| Formula | Case | Functional | Remark | Result |
|---|---|---|---|---|
| β-Si3N4(0001) with 6.0 NH2 and 6.0 NH per nm² | reaction N-H* + Ta(NtBu)(NMe2)3 → N-Ta(NtBu)(NMe2)2* + HNMe2 (first ligand exchange), 1.50 nm² cell | RPBE//r2SCAN+rVV10 | not checked against measurements | adsorption energy before reaction (negative if bound) 0.54 eV; reaction energy (from the separated reactants to the separated products) 0.49 eV; reaction energy (from the separated reactants to the adsorbed products, before desorption) 1.78 eV; desorption energy of the gaseous product -1.29 eV |
| otherwise hydrogen-terminated Si(001) 2x1 surface with rebonded SB-type steps | reaction PH2C(CH3)3(g) → PH2* + C(CH3)3* (dissociative adsorption) at two neighbouring rebonded atoms at a step's foot (bare Si and bare Si), surface supercell of 4.73 nm² | HSE06-D3(BJ)//r2SCAN+rVV10 | not checked against measurements | adsorption energy before reaction (negative if bound) -1.86 eV; reaction energy (from the separated reactants to the product) -3.03 eV |
| α-cristobalite SiO₂(101) surface with 4.9 single silanol groups/nm² | reaction O-AlMeCl* + H2 → O-AlHCl* + CH4 (co-reactant's ligand exchange; following O-H* + AlMe2Cl → O-AlMeCl* + CH4; the grafted Al is bonded to one O and one OH of the surface), simulation cell of area 1.63 nm² | r2SCAN+rVV10 | not checked against measurements | adsorption energy before reaction (negative if bound) -0.07 eV; reaction energy (from the separated reactants to the separated products) -0.14 eV; reaction energy (from the separated reactants to the adsorbed products, before desorption) -0.33 eV; desorption energy of the gaseous product 0.19 eV |